DFT results

Crystal, Space group, System, Method, Remark, Result
Nb5WMn4 (101) surface, "P4/mmm, no. 123", 12.0 Å thick, HSE06, doubtful: it includes the strain energy of another functional's geometry, surface formation energy 1.91 J/m²
SrLa2 (10-11) surface, "P-3m1, no. 164", 9.3 Å thick, HSE06, doubtful: it includes the strain energy of another functional's geometry, surface formation energy 0.62 J/m²
Ta2Ir2Au, "P4/mbm, no. 127", "Ir_Ta^×, 30-atom supercell, referenced to the pure elements", LDA, doubtful: it includes the strain energy of another functional's geometry, E_f 1.34 eV
Y2In3Al3N8, P-4, "neutral Al vacancy (site 1 of 2), 32-atom cell, from the pure elements", MACE-MPA-0 (machine-learned potential), -, E_f 7.56 eV
La5RuTe4 (001) surface, "I4/m, no. 87", 12.8 Å thick, PET-OMAD-S (machine-learned potential), -, surface formation energy 0.39 J/m²
Sn2Si5C, Pm, -, PBEsol, -, ΔEf 0.31 eV/atom
In3NPSb, "Cm, no. 8", "V_In^× (site 5 of 6), 36-atom supercell, referenced to the pure elements", PBEsol, -, E_f 2.51 eV
CaLa2In9, "P4/mmm, no. 123", "V_In^× (site 3 of 4), 24 atoms/cell", r2SCAN+SOC, -, density of states within about 0.4 eV of the Fermi energy 0.486 states/eV per atom
Mn5Fe (010) surface, "Cmmm, no. 65", 10.6 Å thick, PBEsol, doubtful, workfunction 4.85 eV
perovskite CaTiO3, "Pnma, no. 62", "Lu_Ca, 1 in every 8 substituted", LDA, doubtful: it includes the strain energy of another functional's geometry, substitution energy -0.75 eV
Ca5Ir3S4O8, "Amm2, no. 38", -, r²SCAN, "doubtful: the cells may be in different spin or electronic states, so their differences needn't come from the stated change", density of states within about 0.4 eV of the Fermi energy 0.469 states/eV per atom
NbRh, "P2/m, no. 10", "Cu_Rh (site 2 of 2), 1 in every 12 substituted", HSE06, -, density of states within about 0.4 eV of the Fermi energy 0.683 states/eV per atom
HfFeGe (100) surface, "I4/mmm, no. 139", 5.6 Å thick, PBEsol, -, workfunction 4.37 eV
Sc2TaNbGe2, "P-4m2, no. 115", -, MACE-MPA-0 (machine-learned potential), doubtful: the cell is unstable against strain in DFT, compression modulus 117 GPa
MnAu3, I4/mmm, "(100) surface, 4.0 Å film", HSE06, -, workfunction 4.81 eV
LiAgAlGaS4, "I-4, no. 82", -, PET-OMAD-S+D3(BJ) (machine-learned potential), -, compression modulus 61 GPa
D019 MoCo3, -, "Hf_Mo, 1 in every 6 substituted", PBEsol+DMFT, -, highest long-lived on-site d-electron moment in the paramagnetic (PM) phase 0.270 Bohr magnetons; max. instantaneous d moment 1.774 Bohr magnetons
Cs4BeP2, "R-3m, no. 166", -, PBEsol, -, harmonic mean of the directional hole effective masses 1.061 m0; GH 7.33 GPa; E_Hill 19.01 GPa; elastic modulus C11 27.11 GPa; elastic modulus C12 12.63 GPa; elastic modulus C13 6.28 GPa
ZnIn4Sb4Se, Cm, -, PBEsol, -, calculated VBM–CBM gap 0.00 eV
Zn2InSb2 (10-11) surface, "P-3m1, no. 164", 13.4 Å thick, r2SCAN+SOC, -, workfunction 4.36 eV
AgBiSF2, Cmcm, "(110) surface, 11.0 Å film", r2SCAN+D3(BJ), "doubtful: the cells may differ in a second way, such as a distortion that only some of them made, so their differences needn't come from the stated change", surface formation energy 0.35 J/m²
ZrAg4 (110) surface, "I4/m, no. 87", 18.5 Å thick, PBEsol, -, density of states within about 0.2 eV of the Fermi energy 0.359 states/eV per atom
Ti3W, Cmcm, "neutral W vacancy, 32-atom cell, W-rich", r2SCAN+rVV10, -, E_f 1.40 eV
MnGeTe3, "R-3, no. 148", "freestanding sheet, 1L", r²SCAN, -, density of states within about 0.2 eV of the Fermi energy 0.506 states/eV per atom; electron spin polarization in an energy window around EF 99.67 %; maximum atom-resolved spin moment 4.233 Bohr magnetons
Ru4NiSi5, C2/m, "(100) surface, 5.9 Å film", HSE06, -, workfunction 4.72 eV
VMo, "Pm-3m, no. 221", -, HISS+SOC, -, calculated VBM–CBM gap 0.00 eV
Fe5Al2, "R-3m, no. 166", -, PET-OMat-S (machine-learned potential), -, volume 11.9 Å³/atom
LaAgPb, "P6_3mc, no. 186", -, r2SCAN+SOC, doubtful: it includes the strain energy of another functional's geometry, ΔEf -0.64 eV/atom
MgZn4Se4Te (010) surface, "Imm2, no. 44", 6.1 Å thick, LDA, -, ionization potential 5.51 eV
BaGaAlTe4, -, "(100) film, about 8 Å thick (on the ordered crystal's own axes), with S for the outermost Te", PBEsol, -, conduction band minimum below the vacuum level 3.29 eV
BaY2O2, "I4/mmm, no. 139", -, r²SCAN, -, calculated VBM–CBM gap 0.00 eV
MgBeZn2O4 (100) surface, "I-42m, no. 121", 8.8 Å thick, HSE06, -, calculated lowest direct band-gap energy E_dir 2.061 eV